| compound | case | theory | remark | result |
|---|---|---|---|---|
| the gas-phase reaction Zn(C2H5)(acac) → Zn(C2H5) + acac | acac: acetylacetonate | ωB97M(2)//PBE0-D3(BJ) | not checked against measurements | molar reaction enthalpy at 298 K 412.3 kJ/mol |
| gas-phase reaction CH3F → CHF + H2 | - | CCSD(T)//PBE0-D3(BJ) | not checked against measurements | molar reaction enthalpy at 298 K 380.1 kJ/mol |
| gas-phase reaction Al(CH3CH(CH2)CH3)2(CH2CHCH2) → Al(CH3CH(CH2)CH3)(CH2CHCH2) + CH3CH(CH2)CH3 | - | ωB97M(2)//PBE0-D3(BJ) | not checked against measurements | molar reaction enthalpy at 298 K 321.8 kJ/mol |
| gas-phase reaction Ru(C2H5)Cp(CO)2 + Si(OH)(NH2)3 → Ru(OSi(NH2)3)(C2H5)(CO)2 + CpH | second reactant: a molecular model of a silanol on nitride; surface modeled: silicon nitride | ωB97M-V//ωB97X-D3(BJ) | not checked against measurements; the new group bends back onto the metal, which a surface may not allow | ΔH of reaction at 298 K 100.0 kJ/mol; Δ_rG(100 °C, 1 bar) 106.6 kJ/mol; Δ_rG(200 °C, 1 bar) 109.1 kJ/mol; Δ_rG(300 °C, 1 bar) 111.8 kJ/mol; Δ_rG(400 °C, 1 bar) 114.7 kJ/mol |
| gas-phase reaction TaF5 + NH3 → TaF4(NH2) + HF | - | r²SCAN-D4//PBE0-D3(BJ) | not checked against measurements | enthalpy change of the reaction at 298 K 60.9 kJ/mol |
| gas-phase formation of Mo(OOH)Cl4 and HCl from MoCl5 and H2O2 by protonolysis | - | ωB97M-V//ωB97X-D3(BJ) | this method missed its lab check on transition metals' reaction enthalpies | ΔH of reaction at 298 K -29.7 kJ/mol; Δ_rG(100 °C, 1 bar) -21.4 kJ/mol; Δ_rG(200 °C, 1 bar) -19.5 kJ/mol; Δ_rG(300 °C, 1 bar) -17.8 kJ/mol; Δ_rG(400 °C, 1 bar) -16.1 kJ/mol |
| gas-phase reaction Ru(CH2CHCHCH2)(PhEt) → Ru(PhEt) + CH2CHCHCH2 | PhEt: ethylbenzene | RPBE//PBE0-D3(BJ) | not checked against measurements | molar reaction enthalpy at 298 K 294.2 kJ/mol |
| gas-phase ligand-exchange reaction WF6 + Al(CH3)2Cl → WClF5 + Al(CH3)2F | - | PW6B95-D3(BJ)//ωB97X-D3(BJ) | not checked against measurements | ΔH of reaction at 298 K 11.0 kJ/mol |
| gas-phase reaction SiCl4 + HF → SiFCl3 + HCl | - | CCSD(T)//PBE0-D3(BJ) | - | enthalpy change of the reaction at 298 K -53.8 kJ/mol |
| formation of AlH(N(CH3)2)(CH3) and SiH3CH3 from AlH(CH3)2 and SiH3N(CH3)2 by gas-phase ligand exchange | - | PW6B95-D3(BJ)//ωB97X-D3(BJ) | not checked against measurements | ΔH of reaction at 298 K -51.1 kJ/mol |
| reaction of TiCl4 with SiHCl3 to form Ti(SiCl3)Cl3 and HCl in the gas phase | - | PBE0-D3(BJ)//ωB97X-D3(BJ) | not checked against measurements | ΔH of reaction at 298 K 146.9 kJ/mol |
| gas-phase reaction CH2CHCHCHCCH → CH2CHCCCCH + H2 | - | optB88-vdW//PBE0-D3(BJ) | not checked against measurements | molar reaction enthalpy at 298 K 153.8 kJ/mol |
| gas-phase ligand-exchange reaction Pt(CH2CHCH2)2 + Zn(C2H5)2 → Pt(CH2CHCH2)(C2H5) + Zn(CH2CHCH2)(C2H5) | - | PBE0-D3(BJ)//ωB97X-D3(BJ) | not checked against measurements | ΔH of reaction at 298 K 94.3 kJ/mol |
| gas-phase reaction SnCl4 + H2S → SnCl3(SH) + HCl | - | r²SCAN-D4//PBE0-D3(BJ) | not checked against measurements | enthalpy change of the reaction at 298 K 17.4 kJ/mol |
| gas-phase reaction WOI3 → WOI2 + I | - | r²SCAN-D4//PBE0-D3(BJ) | not checked against measurements | molar reaction enthalpy at 298 K 250.1 kJ/mol |
| gas-phase formation of Zn(CH3)Cl and CH4 from Zn(CH3)2 and HCl by protonolysis | - | PW6B95-D3(BJ)//ωB97X-D3(BJ) | - | ΔH of reaction at 298 K -162.3 kJ/mol |